Calculated properties

Compound; Symmetry; System; Functional; Longest Sr bond length in the first coordination shell [angstrom]; Relative volume variation [%]
Sr2BiTaO6; Pmm2; at 2 GPa; DFT (PBEsol); 2.996; -3.059